Simulation summary

compound & space group & method & remark & result \\
\hline
Hf4Nb3H & I-4m2 & r2SCAN meta-GGA & - & average volume per atom 18.3 A^3/atom \\
Nb$_5$TaTe$_4$ & No. 65 & r²SCAN+rVV10 & - & average volume per atom 22.5 A^3/atom \\
CsSb$_4$O$_6$I & No. 191 & r²SCAN+rVV10 & - & calculated E$_g$ 2.77 eV \\
PdGe$_2$Se$_4$ & No. 10 & r²SCAN+rVV10 & without LO-TO splitting & highest-frequency Γ mode without LO–TO splitting 315 cm^-1 \\
Mn$_3$Sb$_2$ & No. 137 & r2SCAN meta-GGA & - & m$_h$* along the lightest direction 0.82 m_e; maximum eigenvalue of the hole effective-mass tensor 2.38 m_e; hole density-of-states effective mass 3.59 m_e; energy separation between the highest and second-highest valence bands at the VBM k-point 0.26 eV; closest approach in energy of the top valence band to the next lower band around the VBM 0.00 eV; splitting between the spin-up and spin-down valence band maxima 0.00 eV \\
BaNaBN$_2$ & No. 129 & r²SCAN, of the electrons alone, at long wavelengths & - & refractive index (RI) 1.937; optical anisotropy Δn 0.139 \\
Be$_2$Sr$_2$AsP$_3$ & No. 44 & r2SCAN meta-GGA & - & heat of formation -0.84 eV per atom \\
OsLuB$_4$ & No. 65 & r2SCAN meta-GGA & - & density 11.43 g/cc; energy above the convex hull of competing phases 7 meV atom⁻¹; cohesive energy (E$_{coh}$) 6.83 eV per atom; DOS(E$_F$) 0.16 per eV per atom \\